{"formula": "TiF2 adsorbed on Al-terminated γ-TiAl(110) precovered with 17.5 Al per nm²", "case": "1.37 nm² of surface per periodic cell", "xc": "r²SCAN+rVV10//rev-vdW-DF2", "remark": "the same calculation in rev-vdW-DF2 missed its lab check on clean surfaces; the energy of spin polarization is rev-vdW-DF2's; the slab's lower magnetic state isn't used", "E_ads − E_ads(clean surface), positive if weaker [eV]": 0.45}
{"formula": "Si2H6 adsorbate on RuSi(110) in the CsCl structure, terminated by both Ru and Si, carrying 13.4 preadsorbed O per nm²", "case": "0.97 nm² of surface per periodic cell", "xc": "RPBE//rev-vdW-DF2", "remark": "the same calculation in rev-vdW-DF2 missed its lab check on clean surfaces; the surface itself rearranges; it may split as it lands; an adsorbate has partly split; the layer has a lower arrangement that the search missed; may include a further rebuilding of the surface; it binds differently on the clean surface", "E_ads − E_ads(clean surface), positive if weaker [eV]": 2.02}
{"formula": "Si3H8 adsorbed on Si-terminated MnP-type RhSi(011) (axes b < a < c) precovered with 8.8 Cl per nm²", "case": "1.58 nm² cell", "xc": "r²SCAN+rVV10//rev-vdW-DF2", "remark": "the same calculation in rev-vdW-DF2 missed its lab check on clean surfaces; an adsorbed state may be short-lived; it may split as it lands", "E_ads − E_ads(clean surface), positive if weaker [eV]": 0.52}
{"formula": "H2O on Ru(0001) precovered with C(CH2)3 (trimethylenemethane) at 2.9 per nm²", "case": "1.02 nm² cell, tmm: trimethylenemethane", "xc": "r²SCAN+rVV10//rev-vdW-DF2", "remark": "the same calculation in rev-vdW-DF2 missed its lab check on clean surfaces; it binds differently on the clean surface", "E_ads − E_ads(clean surface), positive if weaker [eV]": 0.53}
{"formula": "Al(CH3)3 adsorbed on Al/Co-terminated CoAl(110) precovered with 6.6 CO per nm²", "case": "0.91 nm² cell", "xc": "rev-vdW-DF2", "remark": "this method missed its lab check on clean surfaces; an adsorbed state may be short-lived; it may split as it lands; it binds differently on the clean surface", "E_ads − E_ads(clean surface), positive if weaker [eV]": 0.69}
{"formula": "Ni(tmeda)Cl2 adsorbed on Ni/Si-terminated NiSi(111) precovered with 2.6 N(CH3)2 per nm²", "case": "1.54 nm² cell, tmeda: tetramethylethylenediamine", "xc": "RPBE//rev-vdW-DF2", "remark": "the same calculation in rev-vdW-DF2 missed its lab check on clean surfaces; an adsorbed state may be short-lived; it may split as it lands; may be bound too weakly, as this method favours another spin; it binds differently on the clean surface", "E_ads − E_ads(clean surface), positive if weaker [eV]": 1.40}
{"formula": "SiHCl3 on Si-terminated Mo3Si(110) with 7.4 Br atoms per nm² preadsorbed", "case": "1.35 nm² of surface per periodic cell", "xc": "RPBE//rev-vdW-DF2", "remark": "the same calculation in rev-vdW-DF2 missed its lab check on clean surfaces; it binds differently on the clean surface", "E_ads − E_ads(clean surface), positive if weaker [eV]": 0.03}
{"formula": "Mo((CH3)3CN)2(N(CH3)2)2 adsorbed on Mo(321) precovered with 7.8 H per nm²", "case": "1.67 nm² of surface per periodic cell", "xc": "optB88-vdW//rev-vdW-DF2", "remark": "the same calculation in rev-vdW-DF2 missed its lab check on clean surfaces; an adsorbed state may be short-lived", "E_ads − E_ads(clean surface), positive if weaker [eV]": 0.61}
{"formula": "RhH(CO)4(ads) on O-precovered Rh(111) with an O areal density of 7.9 × 10^14 cm⁻²", "case": "1.01 nm² of surface per periodic cell", "xc": "rev-vdW-DF2", "remark": "this method missed its lab check on clean surfaces; a ligand is bound by another atom than usual; the layer rearranges into a higher form than its reference, and a lower one may exist; an adsorbed state may be short-lived; it may split as it lands; a bond is so stretched that an adsorbate may be little more than its pieces; the search may have missed a lower arrangement of the layer; it binds differently on the clean surface", "E_ads − E_ads(clean surface), positive if weaker [eV]": 2.03}
{"formula": "TaF4 adsorbed on Si-terminated TaSi2(10-12) precovered with 15.7 Si per nm²", "case": "1.53 nm² cell", "xc": "r²SCAN+rVV10//rev-vdW-DF2", "remark": "the same calculation in rev-vdW-DF2 missed its lab check on clean surfaces; the surface itself rearranges; the layer rearranges into a lower form than its reference; the layer is metastable; the clean surface was searched harder than the layer", "E_ads − E_ads(clean surface), positive if weaker [eV]": 0.62}
{"formula": "Ta(CH3)3Cl2 adsorbate on the Al termination of Al3Ta(110) with an existing C2H5 adlayer (5.0 C2H5 nm⁻²)", "case": "1.4 nm² of surface per periodic cell", "xc": "rev-vdW-DF2", "remark": "this method missed its lab check on clean surfaces; it binds differently on the clean surface", "E_ads − E_ads(clean surface), positive if weaker [eV]": 0.14}
{"formula": "OH on (211)-oriented iridium with a preadsorbed MeCp density of 1.6 × 10¹⁴ cm⁻²", "case": "1.82 nm² of surface per periodic cell", "xc": "optB88-vdW//rev-vdW-DF2", "remark": "the same calculation in rev-vdW-DF2 missed its lab check on clean surfaces; the clean surface's cell may differ in width", "E_ads − E_ads(clean surface), positive if weaker [eV]": 0.06}
{"formula": "Co(iPr-dad)2 adsorbed on Co/Si-terminated CoSi(100) precovered with 15.4 Si per nm²", "case": "1.56 nm² cell, iPr-dad: 1,4-diisopropyl-1,4-diazabutadiene", "xc": "RPBE//rev-vdW-DF2", "remark": "the same calculation in rev-vdW-DF2 missed its lab check on clean surfaces; the surface itself rearranges; an adsorbed state may be short-lived; the layer is metastable; it binds differently on the clean surface", "E_ads − E_ads(clean surface), positive if weaker [eV]": -0.66}
{"formula": "CH2 adsorbed on Si-terminated PtSi(011) (axes b < a < c) precovered with 15.8 Si per nm²", "case": "1.58 nm² of surface per periodic cell", "xc": "RPBE//rev-vdW-DF2", "remark": "the same calculation in rev-vdW-DF2 missed its lab check on clean surfaces; an adsorbed state may be short-lived; the search may have missed a lower arrangement of the layer", "E_ads − E_ads(clean surface), positive if weaker [eV]": -0.56}
{"formula": "SiH3Cl adsorbed on Si-terminated tetragonal MoSi2(112) precovered with 2.4 (CH3)3CN per nm²", "case": "1.65 nm² cell", "xc": "optB88-vdW//rev-vdW-DF2", "remark": "the same calculation in rev-vdW-DF2 missed its lab check on clean surfaces; the clean surface's cell may differ in width", "E_ads − E_ads(clean surface), positive if weaker [eV]": -0.05}
{"formula": "SiH2I2 on Si-terminated CoSi2(111) with 5.4 Co atoms per nm² preadsorbed", "case": "1.12 nm² of surface per periodic cell", "xc": "RPBE//rev-vdW-DF2", "remark": "the same calculation in rev-vdW-DF2 missed its lab check on clean surfaces; an adsorbed state may be short-lived; it may split as it lands; it binds differently on the clean surface", "E_ads − E_ads(clean surface), positive if weaker [eV]": -1.86}